{"formula": "YRh4B", "sg": "P6/mmm, #191", "xc": "DFT (r2SCAN)", "closest Rh–B contact distance [angstrom]": 2.15, "distance between nearest rhodium atoms [angstrom]": 2.65, "closest Y–Rh contact distance [angstrom]": 3.05}
{"formula": "PbFe3O(PO4)3", "sg": "P2_1/m, #11", "xc": "r2SCAN+U", "closest P–O contact distance [angstrom]": 1.51, "closest Fe–O contact distance [angstrom]": 1.87, "closest Pb–O contact distance [angstrom]": 2.54}
{"formula": "Rb2CuAmCl6", "sg": "C2/m, #12", "xc": "r2SCAN+rVV10", "closest Cu–Cl contact distance [angstrom]": 2.43, "closest Am–Cl contact distance [angstrom]": 2.72, "closest Rb–Cl contact distance [angstrom]": 3.32}
{"formula": "SrAuZn", "sg": "Pnma, #62", "xc": "DFT (r2SCAN)", "closest Au–Zn contact distance [angstrom]": 2.69, "closest Sr–Zn contact distance [angstrom]": 3.22}
{"formula": "ScFe10Si2", "sg": "Immm, #71", "xc": "DFT (r2SCAN)", "distance between nearest iron atoms [angstrom]": 2.36, "closest Fe–Si contact distance [angstrom]": 2.38, "closest Sc–Fe contact distance [angstrom]": 2.90}
{"formula": "FrK3H4", "sg": "I4/mmm, #139", "xc": "r2SCAN+rVV10", "closest K–H contact distance [angstrom]": 2.68, "closest Fr–H contact distance [angstrom]": 2.96}
{"formula": "Tl2CuZnF6", "sg": "I4/mmm, #139", "xc": "DFT (r2SCAN)", "closest Cu–F contact distance [angstrom]": 1.92, "closest Zn–F contact distance [angstrom]": 1.95, "closest Tl–F contact distance [angstrom]": 2.86}
{"formula": "La3NiZn", "sg": "C2/m", "xc": "DFT (r2SCAN)", "distance between nearest zinc atoms [angstrom]": 2.46, "distance between nearest nickel atoms [angstrom]": 2.70, "closest La–Ni contact distance [angstrom]": 2.90, "distance between nearest lanthanum atoms [angstrom]": 3.20}
{"formula": "YMnAl2", "sg": "Cmcm, #63", "xc": "DFT (r2SCAN)", "distance between nearest aluminum atoms [angstrom]": 2.62, "closest Mn–Al contact distance [angstrom]": 2.65, "closest Y–Mn contact distance [angstrom]": 2.97}
{"formula": "Sr2Ru2Ge2C", "sg": "C2/m, #12", "xc": "DFT (r2SCAN)", "closest Ru–C contact distance [angstrom]": 1.86, "closest Ru–Ge contact distance [angstrom]": 2.45, "closest Sr–C contact distance [angstrom]": 2.87}
{"formula": "Ni9CuSb2", "sg": "P4/mmm, #123", "xc": "DFT (r2SCAN)", "closest Ni–Cu contact distance [angstrom]": 2.46, "distance between nearest nickel atoms [angstrom]": 2.46, "closest Ni–Sb contact distance [angstrom]": 2.58}
{"formula": "Ta14AuS2", "sg": "R-3, #148", "xc": "DFT (r2SCAN)", "closest Ta–S contact distance [angstrom]": 2.46, "distance between nearest tantalum atoms [angstrom]": 2.62, "closest Ta–Au contact distance [angstrom]": 2.86}
{"formula": "Fr3CuCl5", "sg": "I4/mcm", "xc": "r2SCAN+rVV10", "closest Cu–Cl contact distance [angstrom]": 2.23, "closest Fr–Cl contact distance [angstrom]": 3.43}
{"formula": "NaB15", "sg": "I2_12_12_1, #24", "xc": "DFT (r2SCAN)", "distance between nearest boron atoms [angstrom]": 1.70, "closest Na–B contact distance [angstrom]": 2.52}
{"formula": "Rb3K3CaBr8", "sg": "R-3m, #166", "xc": "r2SCAN+rVV10", "closest Ca–Br contact distance [angstrom]": 2.92, "closest K–Br contact distance [angstrom]": 3.26, "closest Rb–Br contact distance [angstrom]": 3.38}
{"formula": "AlSb2S4Cl", "sg": "C2/m, #12", "xc": "r2SCAN+rVV10", "closest Al–S contact distance [angstrom]": 2.32, "closest Sb–S contact distance [angstrom]": 2.48, "closest Al–Cl contact distance [angstrom]": 2.54}